First-principles data

| formula | symmetry | system | functional | remark | result |
|---|---|---|---|---|---|
| TaSn₃S₈ | P2/m | selenium at the sulfur position (SeS) (site 1 of 4), 1 in every 16 substituted | r²SCAN+D3(BJ) | - | lattice constant a 6.421 Å; lattice constant b 3.619 Å; lattice constant c 11.76 Å; mean distance from the doped site to its 3 nearest neighbours 2.673 Å; change in volume per atom 1.151 % |
| Pd9NiSn2 | P4/mmm | - | DFT (PBEsol) | not the ground state; doubtful | lattice constant a 3.952 Å; lattice constant c 11.52 Å |
| cinnabar (HgS) | P3221 | Si substituting for Hg, 1 in 12 | r²SCAN+rVV10 | - | lattice constant a 3.992 Å; lattice constant c 9.626 Å; mean distance from the doped site to its 2 nearest neighbours 2.389 Å; change in volume per atom -3.766 % |
| HfZr₃S₆Se₂ | P2/m | tantalum at the zirconium position (TaZr) (site 3 of 3), 1 in every 6 substituted | r²SCAN+D3(BJ) | - | lattice constant a 6.316 Å; lattice constant b 3.653 Å; lattice constant c 11.94 Å; mean distance from the doped site to its 6 nearest neighbours 2.526 Å; change in volume per atom -2.111 % |
| ZrRhZnIn | F4̄3m | - | DFT (r2SCAN) | - | lattice constant a 6.508 Å |
| WInO₄ | Cmmm | - | DFT (r2SCAN) | - | lattice constant a 6.771 Å; lattice constant b 7.001 Å; lattice constant c 3.046 Å; density 8.340 g/cm³; mean distance to the nearest neighbour 1.979 Å; shortest distance between two atoms 1.892 Å |
| Mn₆Ge₂P | P6̄2m | gallium at the germanium position (GaGe), 1 in every 6 substituted | DFT (PBEsol) | - | lattice constant a 6.402 Å; lattice constant c 3.008 Å; mean distance from the doped site to its 9 nearest neighbours 2.491 Å; change in volume per atom -0.294 % |
| Pb₂GeTeSe₂ | C2/m | - | DFT (PBEsol) | - | lattice constant a 7.349 Å; lattice constant b 12.86 Å; lattice constant c 4.251 Å; density 7.809 g/cm³; mean distance to the nearest neighbour 2.934 Å; mean distance from Te to its 6 nearest neighbours 3.101 Å |
| Pb5S2SeTe2 | Imm2 | Br substituting for S (site 1 of 2), 25% Br | DFT (r2SCAN) | - | lattice constant a 4.506 Å; lattice constant b 6.328 Å; lattice constant c 21.97 Å; mean distance from the doped site to its 6 nearest neighbours 3.300 Å; change in volume per atom 2.740 % |
| Ba₂TiO₄ | P2₁/c | - | DFT (r2SCAN) | - | lattice constant a 6.149 Å; lattice constant b 7.682 Å; lattice constant c 11.87 Å; β of the conventional cell 117.4 ° |
| CaV₂O₅ | Pmmn | lanthanum at the calcium position (La_Ca), 1 in every 4 substituted | DFT (PBEsol) | - | lattice constant a 3.591 Å; lattice constant b 11.26 Å; lattice constant c 4.898 Å; mean distance from the doped site to its 8 nearest neighbours 2.497 Å; change in volume per atom 1.166 % |
| Sc₃In₇ | P1̄ | zirconium at the scandium position (ZrSc) (next to 10 In and 2 Sc), 1 in every 9 substituted | DFT (r2SCAN) | - | lattice constant a 4.398 Å; lattice constant b 6.312 Å; lattice constant c 8.547 Å; mean distance from the doped site to its 12 nearest neighbours 3.174 Å; change in volume per atom -0.304 % |